| Compound | Space group | Theory | Largest principal static electronic refractive index n(0) | Effective single-oscillator energy [eV] |
|---|---|---|---|---|
| thortveitite-type lutetium pyrosilicate | - | r²SCAN with the gap of HSE06, with independent particles | 1.75 | 12.6 |
| MgZr(BO3)2 | R-3 | r²SCAN with the gap of HSE06, with independent particles | 1.82 | 11.4 |
| Sr$_{2}$ZnS$_{3}$ | #62 | r²SCAN+rVV10 with the gap of HSE06, with independent particles | 2.23 | 7.0 |
| Li2TaNbO6 | R3 | r²SCAN with the gap of HSE06, with independent particles | 2.14 | 8.4 |
| AgZn$_{3}$GaS$_{5}$ | #1 | r²SCAN with the gap of HSE06, with independent particles | 2.34 | 6.6 |
| Zn$_{2}$SiTe$_{4}$ | #121 | r²SCAN+rVV10 with the gap of HSE06, with independent particles | 2.86 | 4.7 |
| double perovskite Sr2AlTaO6 | Fm-3m | r²SCAN with the gap of HSE06, with independent particles | 1.98 | 9.9 |
| ScInTe$_{3}$ | #36 | r²SCAN with the gap of HSE06, with independent particles | 3.16 | 3.4 |
| gallium telluride (GaTe) | #160 | r²SCAN with the gap of HSE06, with independent particles | 3.08 | 4.5 |
| Ba7SrTi8O24 | I4mm | r²SCAN with the gap of HSE06, with independent particles | 2.23 | 7.4 |
| stillwellite-type LaSiBO$_{5}$ | #144 | r²SCAN with the gap of HSE06, with independent particles | 1.73 | 13.6 |
| Ca10InNb5O24 | P1 | r²SCAN with the gap of HSE06, with independent particles | 2.03 | 8.9 |
| powellite (calcium molybdate) | - | r²SCAN with the gap of HSE06, with independent particles | 2.08 | 8.5 |
| LiNb$_{2}$O$_{5}$ | #1 | r²SCAN with the gap of HSE06, with independent particles | 2.88 | 2.6 |
| BaIn$_{2}$Te$_{4}$ | #66 | r²SCAN+rVV10 with the gap of HSE06, with independent particles | 2.92 | 4.2 |
| InAsS$_{3}$ | #36 | r²SCAN with the gap of HSE06, with independent particles | 3.37 | 4.0 |
| scandium carbodiimide (Sc$_{2}$(CN$_{2}$)$_{3}$) | #167 | r²SCAN with the gap of HSE06, with independent particles | 2.50 | 6.4 |
| RuAsTe | #14 | r²SCAN with the gap of HSE06, with independent particles | 4.15 | 3.4 |
| Ca3Bi2Te6 | R-3m | r²SCAN with the gap of HSE06, with independent particles | 3.32 | 3.3 |
| Mg$_{2}$TeO$_{5}$ | #15 | r²SCAN with the gap of HSE06, with independent particles | 1.82 | 10.8 |
| Mg$_{3}$ZnO$_{4}$ | #221 | r²SCAN with the gap of HSE06, with independent particles | 1.79 | 11.3 |
| In4SnTe7 | Pmn21 | r²SCAN+rVV10 with the gap of HSE06, with independent particles | 2.96 | 3.8 |
| PbTi$_{2}$SnO$_{6}$ | #38 | r²SCAN with the gap of HSE06, with independent particles | 2.38 | 7.0 |
| BaSnS3 | Pnma | r²SCAN+rVV10 with the gap of HSE06, with independent particles | 2.62 | 5.3 |